Calculated properties

| crystal | space group | system | theory | remark | result | experimental value |
|---|---|---|---|---|---|---|
| ScYAl2N4 | P2/m, #10 | - | DFT-r2SCAN | without LO-TO splitting | top optical phonon 697 cm⁻¹ | - |
| BeSe | P42/mnm, #136 | - | DFT-PBEsol | - | volume 17.7 Å³ per atom | - |
| BiGaWO6 | P312, #149 | - | DFT-r2SCAN | - | energy of formation -1.96 eV per atom | - |
| Pd | - | (111)-plane biaxial strain: -0.75% | PBEsol+DMFT | - | largest lasting moment of a d shell in the paramagnet 0.140 μB; largest instantaneous moment of a d shell 0.741 μB; mass enhancement of the quasiparticles 1.301 | - |
| Ga4GeAs2Se | I-42m, #121 | - | SevenNet-0 (machine-learned potential) | - | shear modulus (Hill average) 19.45 GPa; Young's modulus (Hill average) 51.32 GPa; elastic constant C11 68.66 GPa; elastic constant C12 39.69 GPa; elastic constant C13 36.05 GPa; elastic constant C33 65.89 GPa | - |
| baddeleyite TiO2 | - | - | DFT (LDA) | - | calculated band gap 2.13 eV | TiO2 (anatase, I41/amd): band gap = 3.28 eV (commercial powder, 9 m2/g) |
| CuIn3P2Se2 | P-4m2, #115 | - | DFT-HSE06 | - | mean electron mass 0.08 electron masses | - |
| BaIn2Te4 | I422, #97 | - | DFT (LDA) | - | volume 34.7 Å³ per atom | - |